First-principles data

With LDA, we obtain for Mg2Cu2AsP in Imma (remark: doubtful: it includes the strain energy of another functional's geometry) a formation energy of -0.39 eV per atom.
With vdW-DF-cx, we obtain for hexagonal scandium monoselenide in P6<sub>3</sub>mc, No. 186 a formation energy of -1.18 eV per atom.
With r²SCAN, we obtain for wurtzite lanthanum nitride a formation energy of -1.57 eV per atom. In the lab, LaN (Fm-3m) shows a formation enthalpy of -299.4 kJ/mol (298 K).
With WC, we obtain for Ba2ZnO2BrCl in Cm (remark: doubtful: it includes the strain energy of another functional's geometry) a formation energy of -2.26 eV per atom.
Calculations on orthorhombic Fe<sub>3</sub>PtPd<sub>2</sub> in Cmmm, No. 65 with r²SCAN yield a formation energy of -0.20 eV per atom.
With PBEsol, we obtain for monoclinic Na<sub>2</sub>Ni<sub>2</sub>PdSe<sub>4</sub> in C2/m, No. 12 a formation energy of -0.54 eV per atom.
With r²SCAN+SOC, we obtain for tetragonal YCu<sub>4</sub>Al<sub>2</sub> in I4/mmm, No. 139 a formation energy of -0.37 eV per atom.
Calculations on orthorhombic Mg<sub>2</sub>Zn<sub>3</sub>Te<sub>5</sub> in Imm2, No. 44 with r²SCAN+rVV10 yield a formation energy of -0.71 eV per atom.
Calculations on RhCu3 in Cmmm with LDA yield a formation energy of 0.05 eV per atom.
Calculations on orthorhombic W<sub>2</sub>Cr<sub>3</sub>Fe in Amm2, No. 38 with optB88-vdW (remark: doubtful: it includes the strain energy of another functional's geometry) yield a formation energy of 0.13 eV per atom.
Calculations on trigonal NaLiMgS<sub>2</sub> in P3m1, No. 156 with PET-MAD-S 1.6 (machine-learned potential) yield a formation energy of -1.55 eV per atom.
Calculations on α-cadmium diphosphide with LDA yield a formation energy of -0.11 eV per atom.